Simulation summary

| Compound | System | Method | Remark | Log10 of the rate constant of the reaction from the adsorbed state in s⁻¹ (400 °C) |
|---|---|---|---|---|
| methylated a-SiO2 representing SiOCH, with surface densities of 2.8 nm⁻² for Si-CH3 and 1.4 nm⁻² for OH | reaction [C5H7O2]* + MoO2Cl2 → Cl* + [C5H7O2]MoO2Cl* at a full inhibitor layer of acetylacetone (enol) (bound by Hacac + OH* → C5H7O2* + H2O; 0.7 per nm²), cell footprint 1.45 nm², gas pressure set to 10 Pa | transition-state theory on HSE06-D3(BJ)//r²SCAN+rVV10 | not checked against measurements; from a constrained structure, not a true saddle; one patch of a glass that a learned potential made; the slab may have a lower form; with estimated vibrations | -4.8 |